crystal	symmetry	case	theory	remark	result
amorphous In2O3	-	In atom (bonded to 5 O at 2.04 to 2.23 Å), defect-free, quenched sample 5	LAK on r²SCAN geometries	such values missed their lab check, which had only other elements; a learned potential made the glass	quadrupole coupling C_Q of ¹¹⁵In 229 MHz
cubic AuAl₂ intermetallic	Fm-3m	Cu_Al	optB86b-vdW on r²SCAN geometries	not checked against measurements	solution energy (against bulk Cu and bulk Al) 0.90 eV
aqueous cleavage of the Ge-Ge bond of Ge(OGeH3)2(GeH3)-GeH3 (a cluster model of germanium under its native oxide) by HF	-	plus 3 explicit H2O, etchant conc. 1 M, proceeding associatively	LC-ωPBE-D3(BJ)/SMD//B3LYP-D4	this method missed its lab check	Gibbs energy of the reactant complex relative to the separated reactants (25 °C) 12.7 kJ/mol; Gibbs energy of the first transition state relative to the separated reactants (Ge-F forms and 2 H transfers, 25 °C) 69.6 kJ/mol; Gibbs energy of the first intermediate relative to the separated reactants (adduct, 25 °C) 61.1 kJ/mol; Gibbs energy of the second intermediate relative to the separated reactants (with the bond broken and a new group on the center, 25 °C) 123.4 kJ/mol; Gibbs energy of the third transition state relative to the separated reactants (H transfer, 25 °C) 123.8 kJ/mol; Gibbs energy of the product complex relative to the separated reactants (25 °C) -2.1 kJ/mol
homogeneous gas reaction in which Ru(CH₂CHCHCH₂)(CO)₂ oxidatively adds CH₃OH to afford RuH(CH₂CHCHCH₂)(CH₃O)(CO)₂	-	-	ωB97M-V//ωB97X-D3(BJ)	this method missed its lab check on activation energies; part of the path wasn't followed, so the barrier may be higher	activation enthalpy at 298 K (from separated reactants, singlet path) 82.5 kJ/mol
one Mg atom on free-standing monolayer 1T-HfSe2 with two Se vacancies, one in each face and as close as they can be	-	-	rev-vdW-DF2 on r²SCAN+rVV10 geometries	not checked against measurements; the empty opening is metastable	barrier to pass through the sheet from where it lands 1.01 eV
Mn_Al at the 180° (11-20) domain wall in wurtzite AlN	-	armchair IDB, charge state q = -1, defect coverage of 1 per 107 Å² of domain wall	HSE06 on r²SCAN+rVV10 geometries	not checked against measurements; uncorrected for its images' field, which can attract the wall	binding energy to the wall (positive if they attract) 0.020 eV; size of its energy difference between the two domains 0.000 eV
diamond (C)	-	Mg_C–V_C pair, charge -3, spin 1/2, about Ci symmetry, nucleus: C with 4 C at 1.53 to 1.55 Å, 2.42 Å from the atom with the most spin, mean of 4 alike	DFT-HSE06	-	isotropic ¹³C hyperfine coupling a 8.83 MHz; axial ¹³C hyperfine coupling b (A∥ = a + 2b) 1.69 MHz; net spin on the atom (in its Voronoi cell) 0.012 electrons; net s spin on the atom (in its PAW sphere) 0.001 electrons; net p spin on the atom (in its PAW sphere) 0.008 electrons
amorphous In-Ga-Zn oxide (In:Ga:Zn = 3:1:2)	-	O atom (bonded to 1 In, 1 Ga and 1 Zn; 2.15 Å from the defect) at interstitial H (charge +1; as a hydroxyl; nearest metals Zn at 2.4 Å, In at 2.5 Å, Zn at 2.7 Å, In at 2.8 Å and Ga at 2.8 Å)	DFT-r2SCAN	not checked against measurements; a learned potential made the glass; without the cell's charged background, about 0.2 eV higher per unit of positive charge; with the core hole its sign may differ	initial-state O 1s binding-energy shift (relative to its element's mean in the defect-free film) 0.40 eV; initial-state O 1s binding-energy shift (relative to the same atom without the defect) 0.25 eV